Simulation summary

| Formula | Space group | Case | Functional | Average volume per atom [Å³ per atom] |
|---|---|---|---|---|
| rhombohedral AgTePSe | R3m | - | PET-MAD-S 1.6 (machine-learned potential) | 27.7 |
| rhombohedral ZrWCSi | R3m | - | GGA-PBEsol | 14.3 |
| tetragonal AuAlSiSe4 | I-4 | - | MACE-MPA-0 (machine-learned potential) | 24.9 |
| Fe4ZnGa3 | R-3m | -0.8% uniaxial strain along [1-100] | PET-OMat-S (machine-learned potential) | 12.7 |
| Cu4In3Bi | C2/m | - | PET-MAD-S 1.6 (machine-learned potential) | 19.2 |
| TiAuAl | P63/mmc | -1.5% biaxial strain in the (10-10) plane | MS-PBEl | 15.9 |
| monoclinic Ta2Co2SiGe | Pm | - | HISS | 13.9 |
| tetragonal LaNiAs2 | P4/nmm | - | HISS+SOC | 20.3 |